{"formula": "SiO2/4H-SiC(11-20)", "case": "C atom (bonded to 4 Si at 1.85 to 2.12 Å; 3.0 Å from the defect's centre; 5.2 Å into the 4H-SiC from the interface) at a C vacancy (charge -2; 3.8 Å into the 4H-SiC from the interface) in a stack", "xc": "HSE06 hybrid DFT", "remark": "one small model of the interface", "C IAO charge (ground state) [e]": -1.07}